GdPt [Pnma] | DFT-r2SCAN | plasma frequency: 3.62 eV | rms band velocity at the Fermi level: 4.64 ×10⁵ m/s | bulk resistivity × electron mean free path: 18.5 ×10⁻¹⁶ Ω m² | minimum unscreened plasma frequency: 3.22 eV | largest principal plasma frequency: 3.84 eV | product of bulk resistivity and mean free path (ρ0λ) along the optimal axis: 16.1 ×10⁻¹⁶ Ω m²
Cu4Zr2ScSi4 [Immm] | DFT-r2SCAN | plasma frequency: 3.22 eV | rms band velocity at the Fermi level: 4.20 ×10⁵ m/s | bulk resistivity × electron mean free path: 21.5 ×10⁻¹⁶ Ω m² | minimum unscreened plasma frequency: 2.51 eV | largest principal plasma frequency: 3.81 eV | product of bulk resistivity and mean free path (ρ0λ) along the optimal axis: 14.3 ×10⁻¹⁶ Ω m²
Zr3Sc5N8 [R-3m] | DFT-r2SCAN | plasma frequency: 5.99 eV | rms band velocity at the Fermi level: 9.19 ×10⁵ m/s | bulk resistivity × electron mean free path: 12.7 ×10⁻¹⁶ Ω m² | minimum unscreened plasma frequency: 5.95 eV | largest principal plasma frequency: 6.01 eV | product of bulk resistivity and mean free path (ρ0λ) along the optimal axis: 12.7 ×10⁻¹⁶ Ω m²
Ge2SbS3 [P2_1/m] | r²SCAN+rVV10 | plasma frequency: 1.90 eV | rms band velocity at the Fermi level: 3.86 ×10⁵ m/s | bulk resistivity × electron mean free path: 57.0 ×10⁻¹⁶ Ω m² | minimum unscreened plasma frequency: 0.72 eV | largest principal plasma frequency: 2.69 eV | product of bulk resistivity and mean free path (ρ0λ) along the optimal axis: 28.2 ×10⁻¹⁶ Ω m²
FeMnScB2 [I-4m2] | DFT-r2SCAN | plasma frequency: 3.47 eV | rms band velocity at the Fermi level: 3.67 ×10⁵ m/s | bulk resistivity × electron mean free path: 15.6 ×10⁻¹⁶ Ω m² | minimum unscreened plasma frequency: 1.39 eV | largest principal plasma frequency: 4.14 eV | product of bulk resistivity and mean free path (ρ0λ) along the optimal axis: 11.2 ×10⁻¹⁶ Ω m²
TiTaSn4 [I4/mcm] | DFT-r2SCAN | plasma frequency: 3.59 eV | rms band velocity at the Fermi level: 4.10 ×10⁵ m/s | bulk resistivity × electron mean free path: 17.4 ×10⁻¹⁶ Ω m² | minimum unscreened plasma frequency: 3.22 eV | largest principal plasma frequency: 4.23 eV | product of bulk resistivity and mean free path (ρ0λ) along the optimal axis: 13.3 ×10⁻¹⁶ Ω m²
Nb3Hf2MgN6 [C2/m] | DFT-r2SCAN | plasma frequency: 4.57 eV | rms band velocity at the Fermi level: 5.14 ×10⁵ m/s | bulk resistivity × electron mean free path: 13.6 ×10⁻¹⁶ Ω m² | minimum unscreened plasma frequency: 2.78 eV | largest principal plasma frequency: 5.58 eV | product of bulk resistivity and mean free path (ρ0λ) along the optimal axis: 9.65 ×10⁻¹⁶ Ω m²
SnGa3Y4 [Pmm2] | DFT-r2SCAN | plasma frequency: 2.86 eV | rms band velocity at the Fermi level: 3.77 ×10⁵ m/s | bulk resistivity × electron mean free path: 24.5 ×10⁻¹⁶ Ω m² | minimum unscreened plasma frequency: 1.96 eV | largest principal plasma frequency: 3.71 eV | product of bulk resistivity and mean free path (ρ0λ) along the optimal axis: 14.7 ×10⁻¹⁶ Ω m²
Zn23La6Ge [Fm-3m] | DFT-r2SCAN | plasma frequency: 2.58 eV | rms band velocity at the Fermi level: 3.51 ×10⁵ m/s | bulk resistivity × electron mean free path: 28.2 ×10⁻¹⁶ Ω m²
CuPtNi4 [Cmmm] | DFT-r2SCAN | plasma frequency: 5.43 eV | rms band velocity at the Fermi level: 3.13 ×10⁵ m/s | bulk resistivity × electron mean free path: 7.69 ×10⁻¹⁶ Ω m² | minimum unscreened plasma frequency: 5.16 eV | largest principal plasma frequency: 5.57 eV | product of bulk resistivity and mean free path (ρ0λ) along the optimal axis: 7.43 ×10⁻¹⁶ Ω m²
MnSbSe [P21/c] | DFT-r2SCAN | plasma frequency: 2.08 eV | rms band velocity at the Fermi level: 3.99 ×10⁵ m/s | bulk resistivity × electron mean free path: 49.4 ×10⁻¹⁶ Ω m² | minimum unscreened plasma frequency: 1.86 eV | largest principal plasma frequency: 2.42 eV | product of bulk resistivity and mean free path (ρ0λ) along the optimal axis: 39.3 ×10⁻¹⁶ Ω m²
CuPd3Ca2As4 [P-4m2] | DFT-r2SCAN | plasma frequency: 4.03 eV | rms band velocity at the Fermi level: 6.21 ×10⁵ m/s | bulk resistivity × electron mean free path: 19.8 ×10⁻¹⁶ Ω m² | minimum unscreened plasma frequency: 3.12 eV | largest principal plasma frequency: 4.41 eV | product of bulk resistivity and mean free path (ρ0λ) along the optimal axis: 16.3 ×10⁻¹⁶ Ω m²